Calculated properties

## the reaction CHCHCHCHC* → CHCCHCHC* + H* on Ni(111)
r2SCAN+rVV10//rev-vdW-DF2 results
remark: the same calculation in rev-vdW-DF2 missed its lab check
Ea from the adsorbed reactant: 0.98 eV

## α-alumina, substitutional Bi on the Al site, charge 0, atom: O with 3 Al at 1.80 to 1.93 Å, 1 Bi at 2.15 Å and 1 O at 2.30 Å, 2.1 Å from the defect
r2SCAN results
O Bader charge q (ground state): -1.57 e
O Bader charge variation ΔQ with respect to the perfect lattice: 0.10 e

## gaseous tris(dimethylamino)silane (SiH(NMe2)3), Si atom (bonded to H and 3 N), molecule in vacuo
r2SCAN on r2SCAN+rVV10 geometries results
ground-state QTAIM charge of Si: 2.98 e
Bader charge on Si in the core-hole state, including the charge of the hole: 2.78 e

## (0001) face of beta-Si3N4 carrying 6.0 NH2 sites and 6.0 NH sites per nm², loss peak (mostly the scissor of NH2 bonded to Si) in the infrared difference spectrum (after less before, reacting groups only, field normal to the surface, 20 cm-1 line width) of the step N-H* + Si(nPr)Cl3 → N-Si(nPr)Cl2* + HCl, in-plane cell area of 1.5 nm²
r2SCAN+rVV10 results
remark: such values missed their lab check in r2SCAN+rVV10; the product may have lower forms
harmonic vibrational frequency: 1531 cm^-1

## Mo3Si film grown by thermal ALD from sequential Mo(C6H6)2 and SiH4 exposures, in that order, on Si-terminated Mo3Si(110), doses: 10 Pa for 2 s then 100 Pa for 10 s, with 5 s purges
a mean-field microkinetic model on rev-vdW-DF2 (worse than guessing on published processes) results
remark: this model missed its lab check; the model has no sink for the precursor's carbon, so any that stays limits growth; no growth of Mo3Si, with solid SiC favoured; that may be false, as this functional puts deposition too far uphill
net Mo GPC at 300 °C: 0.00 atoms/nm²
net Si GPC at 300 °C: 0.00 atoms/nm²
net Mo GPC at 400 °C: 0.00 atoms/nm²
net Si GPC at 400 °C: 0.00 atoms/nm²

## bare Si0.5Ge0.5(100), with buckled dimers (p(2×2)) versus amorphous SiO2 with 4.1 OH per nm², initial uptake of B2H6 with no inhibitor, precursor gas at 10 Pa
transition-state theory on r2SCAN+rVV10 (no better than guessing on published processes) results
remark: this method missed its lab check on sticking probabilities; first steps on ideal surfaces, not a film's selectivity; one patch of a glass that a learned potential made; the limits are for a further step that takes 1 s or no time; the slab has a lower form; this approach missed its lab check on selectivity; uptake on bare SiGe may be too low
lower bound on the uptake rate ratio of bare SiGe to SiO2 at 400 °C (in orders of magnitude): 2.3
lower bound on the uptake rate ratio of bare SiGe to SiO2 at 500 °C (in orders of magnitude): 0.4
lower bound on the uptake rate ratio of bare SiGe to SiO2 at 600 °C (in orders of magnitude): -1.1
log10 relative uptake rate on bare SiGe vs. SiO2 at 400 °C (upper limit): 6.0
log10 relative uptake rate on bare SiGe vs. SiO2 at 500 °C (upper limit): 5.2
log10 relative uptake rate on bare SiGe vs. SiO2 at 600 °C (upper limit): 4.6

## monolayer of MoS2, recoil ejection of S from the surface, kick 25° from the outward normal at a random open azimuth to the S atom, which has 3 S-Mo bonds to the surface and is outermost, 1.40 nm² cell at 0 K
r2SCAN results
mean length of its S-Mo bonds to the surface (before the kick): 2.40 Å
q(S) of the kicked atom (Bader partitioning, before recoil): -0.57 e
average QTAIM charge of the Mo atoms directly bonded to it before the impulse: 1.13 e

## Cl atom adsorbed on the Si-terminated NiSi2(111) surface
detailed balance with unit sticking on rev-vdW-DF2 results
remark: this method missed its lab check on binding energies
desorption rate constant at 200 °C, log10(k/s⁻¹): -23.5
desorption rate constant at 300 °C, log10(k/s⁻¹): -17.0
desorption rate constant at 400 °C, log10(k/s⁻¹): -12.4

## Br_Rh defect 4.3 Å below the Rh(111) surface
rev-vdW-DF2 results
signed vertical distance of Br above the clean slab's top atoms: -4.28 Å
off-site displacement of Br: 0.06 Å
shortest Br–Rh distance: 2.73 Å
Bader net atomic charge Q(Br): -0.09 e
maximum host-atom displacement: 0.11 Å

## wurtzite AlN with Hf on 6.25% of the cation sites and compensating vacancies on 2.08% of the cation sites, (0001) film at -2% biaxial strain, one quasi-random Al44Hf3N48 cell, single domain
r2SCAN+rVV10 results
frozen-ion piezoelectric constant e33: -0.55 C/m2
ionic contribution to the piezoelectric coefficient e33: 1.84 C/m2
clamped-ion C33: 494 GPa

## La-doped HfO2/SiO2 on Si(001), model's only O atom bonded to two Hf and two La in the amorphous HfO2 in a stack
PBEsol on HSE06 geometries results
remark: atoms' shifts narrowly missed their lab check; one small model of the interface; includes this model's interface dipole
initial-state O 1s binding-energy shift (relative to the mean line inside the amorphous SiO2 on the channel's upper face): -0.90 eV

## clean NiSi(010) (Pnma setting, b the shortest axis), surface Si atom (bonded to H, 4 Ni and Si, and to Al of the adsorbate; 0.1 Å below the adsorbate-free surface's top heavy atom) beside intact adsorbed AlH3(NMe3), adsorbed at a surface density of 0.89 × 10¹⁴ per cm²
RPBE ΔSCF on r2SCAN+rVV10 geometries results
remark: its lab check passed, but had no case like this; the thin slab distorts; the surface is metastable, as it has a lower form; at best metastable, as a reacted form is lower
Fermi-referenced Si 2p3/2 XPS binding energy calibrated to a single measured peak: 99.81 eV
XPS chemical shift of Si 2p3/2 from the substrate component: 0.13 eV